- copper indium titanium sulfide (CuInTiS4) in Imma, no. 74: r2SCAN meta-GGA In NQCC (absolute value) 148 MHz, highest ν_NQR(In) 24.7 MHz, titanium electric field gradient (V_zz) 0.85 ×10²¹ V/m², asymmetry parameter of the electric field gradient at Ti 0.27, Ti NQCC (absolute value) 5.08 MHz, highest ν_NQR(Ti) 1.08 MHz
- strontium bismuth copper sulfide (SrBiCuS3) in P21/m, no. 11: r2SCAN meta-GGA Bi NQCC (absolute value) 119 MHz, highest ν_NQR(Bi) 19.7 MHz, copper electric field gradient (V_zz) 1.58 ×10²¹ V/m², asymmetry parameter of the electric field gradient at Cu 0.45, Cu NQCC (absolute value) 8.40 MHz, highest ν_NQR(Cu) 4.34 MHz
- C30H28N2NiS4 in P-1, no. 2: r²SCAN+rVV10 Ni NQCC (absolute value) 63.7 MHz, highest ν_NQR(Ni) 31.9 MHz
- Sc2MgRh4In intermetallic in R-3m, no. 166: r2SCAN meta-GGA Mg NQCC (absolute value) 0.211 MHz, highest ν_NQR(Mg) 0.063 MHz, indium electric field gradient (V_zz) 0.61 ×10²¹ V/m², asymmetry parameter of the electric field gradient at In 0.00, In NQCC (absolute value) 11.3 MHz, highest ν_NQR(In) 1.89 MHz
- SrNiSn2 intermetallic in Pnma, no. 62: r2SCAN meta-GGA Ni NQCC (absolute value) 4.57 MHz, highest ν_NQR(Ni) 2.45 MHz
- barium manganese bromide (BaMnBr4) in I41/amd, no. 141: r²SCAN+U+rVV10 Mn NQCC (absolute value) 16.6 MHz, highest ν_NQR(Mn) 4.99 MHz, bromine electric field gradient (V_zz) 14.4 ×10²¹ V/m², asymmetry parameter of the electric field gradient at Br 0.55, Br NQCC (absolute value) 108 MHz, highest ν_NQR(Br) 56.5 MHz
- calcium manganese oxide (Ca2MnO4) in I4/mmm, no. 139: r²SCAN+U Mn NQCC (absolute value) 14.0 MHz, highest ν_NQR(Mn) 4.19 MHz
- La3ScMg intermetallic in C2/m, no. 12: r2SCAN meta-GGA Mg NQCC (absolute value) 3.50 MHz, highest ν_NQR(Mg) 1.03 MHz
- Sr2Pd2In3 intermetallic in C2/m, no. 12: r2SCAN meta-GGA Pd NQCC (absolute value) 127 MHz, highest ν_NQR(Pd) 37.5 MHz
- CdI2-type GeI2 in P-3m1, no. 164: r²SCAN+rVV10 I NQCC (absolute value) 17.4 MHz, highest ν_NQR(I) 5.22 MHz
- Ca2Cu2Ga intermetallic in Immm, no. 71: r2SCAN meta-GGA Cu NQCC (absolute value) 34.8 MHz, highest ν_NQR(Cu) 17.5 MHz, gallium electric field gradient (V_zz) 3.54 ×10²¹ V/m², asymmetry parameter of the electric field gradient at Ga 0.12, Ga NQCC (absolute value) 14.6 MHz, highest ν_NQR(Ga) 7.33 MHz
- ScCuGe in P63mc: r2SCAN meta-GGA Cu NQCC (absolute value) 2.28 MHz, highest ν_NQR(Cu) 1.14 MHz, germanium electric field gradient (V_zz) 5.21 ×10²¹ V/m², asymmetry parameter of the electric field gradient at Ge 0.00, Ge NQCC (absolute value) 24.7 MHz, highest ν_NQR(Ge) 4.12 MHz
- CaRh5Sb2 in Immm: r2SCAN meta-GGA Sb NQCC (absolute value) 165 MHz, highest ν_NQR(Sb) 46.1 MHz
- Hf3Cu2In3 intermetallic in P-62m, no. 189: r2SCAN meta-GGA Cu NQCC (absolute value) 17.2 MHz, highest ν_NQR(Cu) 8.62 MHz, indium electric field gradient (V_zz) -8.33 ×10²¹ V/m², asymmetry parameter of the electric field gradient at In 0.10, In NQCC (absolute value) 156 MHz, highest ν_NQR(In) 25.9 MHz
- Ba2 H1 I1 O6 in Cm, no. 8: r2SCAN meta-GGA H NQCC (absolute value) 0.273 MHz, highest ν_NQR(H) 0.207 MHz, iodine electric field gradient (V_zz) 10.1 ×10²¹ V/m², asymmetry parameter of the electric field gradient at I 0.18, I NQCC (absolute value) 167 MHz, highest ν_NQR(I) 49.9 MHz
- titanium vanadium oxide (TiVO4) in P2/c, no. 13: r²SCAN+U V NQCC (absolute value) 9.51 MHz, highest ν_NQR(V) 2.04 MHz
- LaNi2Cu intermetallic in R-3m, no. 166: r2SCAN meta-GGA Ni NQCC (absolute value) 27.1 MHz, highest ν_NQR(Ni) 13.6 MHz, copper electric field gradient (V_zz) 6.23 ×10²¹ V/m², asymmetry parameter of the electric field gradient at Cu 0.00, Cu NQCC (absolute value) 33.1 MHz, highest ν_NQR(Cu) 16.6 MHz
- MnNiAu intermetallic in Imm2, no. 44: r2SCAN meta-GGA Ni NQCC (absolute value) 12.4 MHz, highest ν_NQR(Ni) 6.34 MHz
- titanium molybdenum boride (TiMoB2) in Pmc21, no. 26: r2SCAN meta-GGA Mo NQCC (absolute value) 1.75 MHz, highest ν_NQR(Mo) 0.524 MHz
- Cl3 N1 Pr4 S3 in P63mc, no. 186: r2SCAN meta-GGA S NQCC (absolute value) 2.67 MHz, highest ν_NQR(S) 1.51 MHz, chlorine electric field gradient (V_zz) -2.19 ×10²¹ V/m², asymmetry parameter of the electric field gradient at Cl 0.14, Cl NQCC (absolute value) 4.33 MHz, highest ν_NQR(Cl) 2.17 MHz
- cesium sodium cerium bromide (CsNaCeBr6) in P-31c, no. 163: r²SCAN+rVV10 Na NQCC (absolute value) 0.052 MHz, highest ν_NQR(Na) 0.026 MHz, cerium electric field gradient (V_zz) -2.09 ×10²¹ V/m², asymmetry parameter of the electric field gradient at Ce 0.00, bromine electric field gradient (V_zz) 8.60 ×10²¹ V/m², asymmetry parameter of the electric field gradient at Br 0.25
- ScMg2Ag3 intermetallic in P4/mmm, no. 123: r2SCAN meta-GGA Mg NQCC (absolute value) 0.313 MHz, highest ν_NQR(Mg) 0.094 MHz
- Pr2MgNi2 in P4/mbm: r2SCAN meta-GGA Ni NQCC (absolute value) 14.0 MHz, highest ν_NQR(Ni) 7.01 MHz
- BaGaBi2 in P4/mmm: r²SCAN+rVV10 Ga NQCC (absolute value) 12.8 MHz, highest ν_NQR(Ga) 6.41 MHz, bismuth electric field gradient (V_zz) -59.0 ×10²¹ V/m², asymmetry parameter of the electric field gradient at Bi 0.95, Bi NQCC (absolute value) 602 MHz, highest ν_NQR(Bi) 92.6 MHz